1. oxygen interstitial (O_i) in the vicinity of the SiO₂–4H-SiC(11̄00) interface, 0.1 Å inside a-SiO₂ from interface 2, Si coordination number 3 (q = +2) and 2 (q = -2): HISS (remark: one site in one model; its rebonding leaves an atom further out short of a bond; its depth differs with its charge; the same calculation in HSE06 missed its lab check) Et − Ev (0/-2), 4H-SiC 3.51 eV